a mean-field microkinetic model on rev-vdW-DF2 (worse than guessing on published processes) gives two-step thermal ALD of Ru on Ru(0001), with a Ru(C2H5)Cp(CO)2 dose followed by an O₃ dose (doses: 10 Pa for 2 s then 100 Pa for 10 s, with 5 s purges) (remark: this model missed its lab check; the model has no sink for the precursor's carbon, so any that stays limits growth; rests on which adsorbates are assumed to crowd each other; the precursor may go on decomposing, so the real window may end far lower; the film may be impure) a lowest temperature of the ALD window (scanned from 50 to 400 °C) of 225 °C.

a mean-field microkinetic model on optB88-vdW//rev-vdW-DF2 (worse than guessing on published processes) gives thermal ALD of rhodium on Rh(111) with [RhCl(CO)₂]2 as the precursor, followed by NH₃ and then H₂ (doses: 10 Pa for 2 s then 100 Pa for 10 s then 100 Pa for 10 s, with 5 s purges) (remark: this model missed its lab check; the model has no sink for the precursor's carbon, so any that stays limits growth) a lowest temperature of the ALD window (scanned from 50 to 400 °C) of 100 °C.

a mean-field microkinetic model on r2SCAN+rVV10//rev-vdW-DF2 (worse than guessing on published processes) predicts that thermal ALD of Mo on Mo(321) using CpMo(CO)2(η3-C3H5) followed by O₃ (doses: 10 Pa for 2 s then 100 Pa for 10 s, with 5 s purges) (remark: this model missed its lab check; every site acts as a step edge in the model; the precursor already loosens a ligand as it lands; the model has no sink for the precursor's carbon, so any that stays limits growth; saturation is unsure, as dense layers rebuild the surface) has a lowest temperature of the ALD window (scanned from 50 to 400 °C) of 350 °C.

a mean-field microkinetic model on r2SCAN+rVV10//rev-vdW-DF2 (worse than guessing on published processes) gives thermal ALD of iridium from (ethylcyclopentadienyl)(1,5-cyclooctadiene)iridium and O₂ on Ir(111) (doses: 10 Pa for 2 s then 100 Pa for 10 s, with 5 s purges, cod: 1,5-cyclooctadiene) (remark: this model missed its lab check; the model has no sink for the precursor's carbon, so any that stays limits growth) a lowest temperature of the ALD window (scanned from 50 to 400 °C) of 350 °C.